Niobium atoms randomly occupying tungsten lattice sites in wolfram (Im-3m) (12.0 for every 100 atomic sites of the perfect crystal) was studied in DFT (PBEsol), where its closest Nb···Nb contact equals 2.74 Å, its shortest Nb–W distance equals 2.71 Å and its closest W···W contact equals 2.68 Å.